Simulation summary

Formula & Case & Theory & Remark & a-axis soft-mode frequency [cm-1] & Soft-mode wavenumber along b [cm-1] & Soft-mode frequency along the c axis [cm-1] & Relative contribution of the soft mode to the lattice dielectric constant along a & Soft-mode fraction of the ionic dielectric constant along b & Soft-mode share of the c-axis lattice permittivity \\
\hline
perovskite CaTiO3 with 1 C for Ti in 8 formula units & stress-free, space group P1, pseudocubic axes a ≤ b ≤ c & DFT-PBEsol & the same calculation in r2SCAN+rVV10 missed its lab check; the cell is polar, so this may be a frozen ferroelectric's response & 94 & 110 & 83 & 0.17 & 0.24 & 0.27 \\
perovskite SrZrO3 with 1 Ge for Zr in 8 formula units & stress-free, space group P-1, pseudocubic axes a ≤ b ≤ c & DFT (LDA) & the same calculation in r2SCAN+rVV10 missed its lab check & 79 & 83 & 235 & 0.18 & 0.11 & 0.10 \\
perovskite phase of LaLuO₃ & (111) epitaxial film at a biaxial misfit strain of -2%, P21/c phase, pseudocubic axes chosen so that a ≤ b ≤ c & DFT (LDA) & the same calculation in r2SCAN+rVV10 missed its lab check; r2SCAN+rVV10 missed a lab check of how strain shifts anatase's soft mode & 93 & 139 & 139 & 0.29 & 0.18 & 0.18 \\
rutile TiO₂ with 1 Ti replaced by Sc and 1 O by Cl in a supercell of 16 formula units & minimum-energy configuration among those examined, no residual stress, sp. gr. Cm, rutile parent-cell axes (a ≤ b) & DFT-PBEsol & the same calculation in r2SCAN+rVV10 missed its lab check; the rutile cell can't hold a distortion that may lower it; the cell is polar, so this may be a frozen ferroelectric's response; undoped rutile TiO2 comes out much too soft & 63 & 63 & 75 & 0.26 & 0.26 & 0.32 \\
perovskite SrZrO₃ with 1 V_Zr + 2 V_O per 8 f.u. & lowest-energy config. found, stress = 0, SG P1, pseudocubic a ≤ b ≤ c & r2SCAN+rVV10 & this method missed its lab check; the perovskite cell is partly reconstructed & 233 & 225 & 215 & 0.15 & 0.13 & 0.16 \\